TiCo2Ge (211) surface in Fm-3m, #225 by r2SCAN => surface energy 2.48 J/m2
GaCdAgTe3 (51-2) surface in Cm, #8 by r2SCAN => surface energy 0.27 J/m2
pyrite-type SiP2 in Pa-3, (100) surface by r2SCAN => surface energy 0.61 J/m2
Tl2Te3 (11-1) surface in C2/c, #15 by r2SCAN+rVV10 => surface energy 0.31 J/m2
HgIn4Te3 in C2/m, (100) surface by r2SCAN => surface energy 0.18 J/m2
calcium-ferrite-type Cr2CaO4 (201) surface by r2SCAN (remark: may be polar) => surface energy 2.05 J/m2
MgB9N (10-11) surface in R-3m, #166 by r2SCAN => surface energy 2.78 J/m2
Pb3Co2La9 (01-12) surface in P-3m1, #164, spin polarisation off by r2SCAN => surface energy 0.73 J/m2